First-principles data

r2SCAN+rVV10 gives GeSn3S7Te (space group P3m1) a D(E) averaged from about 0.4 eV below to about 0.4 eV above E_F of 0.161 states/eV per atom. HSE06 gives Ca3HfTiMnO9 (space group P3m1) a magnetization M of 0.2 μB per atom.